DFT results

formula	space group	case	functional	remark	magnetic moment [μB/atom]
ScMn2B6	Immm	spins alternating (110) planes	DFT (PBEsol)	-	0.0
Sr2MnWO6	P21/c	+0.8% biaxial strain in the (100) plane	r2SCAN+rVV10	not the ground state	0.5
Fe3Si2	R-3m	-2.25% biaxial strain in the (0001) plane	DFT (PBEsol)	-	0.9
FeTa5	P4/mmm, No. 123	-	DFT-LDA	-	0.1